Simulation summary

bilayer of a-HfO$_2$ on top of a-In$_3$GaZn$_2$O$_8$, O atom (bonded to 3 Hf at 2.00 to 2.10 Å; 2.3 Å from the defect's centre; 3.2 Å into the amorphous HfO2 from the interface) at an O vacancy (charge +2; 5.5 Å into the amorphous HfO2 from the interface) in a stack by r2SCAN ΔSCF on HSE06 geometries (remark: atoms' shifts narrowly missed their lab check; one small model of the interface; includes a wider rearrangement of the stack; atoms move off their sites; not converged with the cell's size) => XPS binding-energy shift of O 1s from the same atom's defect-free value 0.42 eV